Computed values

At the PET-OMat-S (machine-learned potential) level, Ti3Pd5 (P4/mmm) (at 10 GPa) shows a mean atomic volume of 15 Å3/atom.
According to r2SCAN, Ta4Sb2AsP (P-3m1, no. 164) has a bulk elastic modulus of 146 GPa.
At the rev-vdW-DF2 level, 1T-TaS2 (P-3m1) (+1% uniaxial strain along [11-20]) shows an average DOS within approximately ±0.2 eV of the Fermi level of 0.510 states/eV per atom, a Fermi-surface average of v_F of 5.192 10⁵ m/s, a strain energy per atom of 0.922 meV atom⁻¹ and a σ_uniaxial (tensile > 0) of 1.547 GPa.
According to HSE03, RuCo2NiAl2 (P3m1, no. 156) has a net spin moment of 0.5 Bohr magnetons per atom.
According to B3PW91, C6Br6 (P21/c, no. 14) (in the C6I6 lattice) has a calculated E_g (direct) of 4.228 eV.
At the SCAN+rVV10 level, TiAuTl2 (P4/mmm) shows an E_f of 0.0 eV per atom.
According to PBEsol, CaLaSeS (P4mm) (remark: without LO-TO splitting) has a highest optical phonon frequency at Γ of 269 1/cm.
According to PBEsol, Ca2ScTaO6 (P4/mmm, no. 123) (remark: doubtful) has a m_e* of 0.42 m₀.